Computed values

| crystal | space group | theory | net magnetic moment μ [Bohr magnetons per atom] |
|---|---|---|---|
| BaCu | R-3m | r2SCAN+rVV10 | 0.00 |